[r²SCAN+rVV10] Tl2Ti2O5 in C2/m, no. 12: net magnetic moment μ = 0.00 μB per atom